Calculated properties

| compound | space group | system | method | remark | result |
|---|---|---|---|---|---|
| gas-phase reaction Ti(N(CH3)2)3Cp → Ti(CH3NCH2)(N(CH3)2)Cp + HN(CH3)2 | - | - | RPBE//PBE0-D3(BJ) | the same calculation in ωB97M-V missed its lab check on main-group barriers | activation enthalpy ΔH‡ at 298 K, one step 111.4 kJ mol⁻¹ |
| vacant O site at the 180° domain wall lying in the (010) plane of the polar o-phase (Pca2₁) of Hf$_{0.5}$Zr$_{0.5}$O$_2$ | - | with the tetragonal pattern kept and the polar layers in register, cations ordered in planes that alternate along c, at +1% biaxial strain across the polar axis, charge +2, defect at (0.25, 0.75, 0.25) of the non-polar parent's cell, 3-fold O site, one defect per 53 Å² of wall, wall moving with oxygen staying in its cation tetrahedron | r²SCAN+rVV10 | not checked against measurements; the periodic cell distorts the wall's potential step; the wall slides freely from some places; uncorrected for its images' field, which can attract the wall | highest overall energy barrier for domain-wall motion past the defect in the easier direction 0.724 eV; maximum cumulative energy rise as the domain wall passes the defect, harder direction 0.740 eV |
| bare Mo(110) surface | - | reaction Mo(NMe2)4 → Mo(NMe2)3* + NMe2* (Mo(NMe2)4 = tetrakis(dimethylamido)molybdenum) at a full inhibitor layer of aniline (bound by aniline → C6H6N* + ½ H2; 2.6 per nm²), 1.54 nm² cell, gas at 10 Pa | transition-state theory on optB88-vdW//r²SCAN+rVV10 | not checked against measurements; a structure isn't fully relaxed; from a constrained structure, not a true saddle; the final products' energy is unknown; with estimated vibrations | log10 of the net rate per site in s⁻¹ at 150 °C, ignoring competing reactions -44.9; log10 of the net rate per site in s⁻¹ at 250 °C, ignoring competing reactions -37.4; log10 of the net rate per site in s⁻¹ at 350 °C, ignoring competing reactions -32.2 |
| HfO$_2$/Ge(001) stack | - | O atom (bonded to 1 Ge at 1.73 Å and 1 Hf at 2.14 Å with an angle of 135°; 1.2 Å into the amorphous HfO2 from the interface) in a stack | HSE06 ΔSCF | atoms' shifts narrowly missed their lab check; one small model of the interface | O 1s XPS peak shift towards higher binding energy from the average position inside the amorphous HfO$_2$ -0.07 eV |
| amorphous multicomponent oxide with In, Ga and Zn cations in a mole ratio of 3:1:2 | - | O atom (bonded to 2 In and 1 Zn at 2.01 to 2.12 Å), defect-free, quenched sample 5 | LAK on r²SCAN geometries | such values missed their lab check; a learned potential made the glass | oxygen-17 quadrupolar coupling C_Q 5.24 MHz |
| cyclo[CCHCHCHCH] surface species on nickel (111) | - | - | r²SCAN+rVV10//rev-vdW-DF2 | the same calculation in rev-vdW-DF2 missed its lab check | E$_{form}$ using CH$_4$ gas and H$_2$ gas as references 6.06 eV |
| the aqueous equilibrium [MoO2(OH)2(H2O)] + C2H6O2 ⇌ [MoO2(C2H5O2)(OH)(H2O)] + H2O | - | ligand, in any protonation state: ethylene glycol | r²SCAN-D4/SMD//B3LYP-D4 with 12 explicit outer waters | not checked against measurements, and ωB97M-V/SMD's mean absolute error on binding constants is 1.8 log units | common logarithm of the reaction equilibrium constant at 25 °C 6.1 |
| diamond-cubic germanium | Fd-3m, No. 227 | Al$_{\mathrm{Ge}}$ center, at the measured lattice, charge -1 | r2SCAN meta-GGA | such values missed their lab check; one k-point can split like atoms by about 0.3 eV | average change in germanium 2p binding energy from its perfect-crystal value for 4 atoms 2.4 Å from the defect center (initial-state approximation) -0.69 eV; average change in germanium 2p binding energy from its perfect-crystal value for 11 atoms 4.0 Å from the defect center (initial-state approximation) -0.24 eV |
| isolated Co adatom on Cu(100) whose top layer contains Ni at a fraction of 1/4 | - | - | DFT (PBEsol) | not checked against measurements; the added element's arrangement is assumed | E$_a$ for hopping along the fast-diffusion direction 1.032 eV; barrier for replacement of a surface-layer atom by the adatom (exchange process) 0.868 eV |
| a-SiO$_2$ (4.1 Si-CH$_3$/nm²) | - | C atom (in C6H10; bonded to 2 C, and to C of the surface) of reacted 3-hexyne (turned into C7H13 (with CH3 from the slab, on Si)), coverage 0.69 per nm² | PBEsol ΔSCF on r²SCAN+rVV10 geometries | not checked against measurements; one small patch, and a learned potential made the glass; other products may be lower | core-level C 1s binding-energy shift (relative to C bonded to 2 C in gaseous hexyne) -0.38 eV |
| non-crystalline HfO$_2$ with 6.7 surface OH groups per square nanometer | - | bis(ethylcyclopentadienyl)ruthenium adsorbed on a full inhibitor layer of ethanol (bound by EtOH + OH* → C2H5O* + H2O; 5.9 per nm²), 1.19 nm² cell, gas at 10 Pa | transition-state theory on rev-vdW-DF2//r²SCAN+rVV10 | not checked against measurements; one patch of a glass that a learned potential made; with estimated vibrations | lg θ$_{eq}$ for molecular adsorption at 250 °C, with no reactions considered -8.4 |
| clean, distorted cubic TaN(100) surface | - | C atom (bonded to H and 2 C, and to Ta of the surface; C-C 1.44 to 1.52 Å, C-surface Ta 2.37 Å; one of 4 alike) of intact adsorbed aniline, coverage 0.65 per nm² | RPBE ΔSCF on r²SCAN+rVV10 geometries | not checked against measurements; the thin slab distorts; the surface is metastable, as it has a lower form; the slab is probably too thin, so it may be 0.4 eV off | C 1s core-level shift relative to C bonded to H and 2 C in gas-phase aniline (heavy-atom neighbors at 1.39 and 1.40 Å), with the work function of the adsorbate-free surface added -2.22 eV |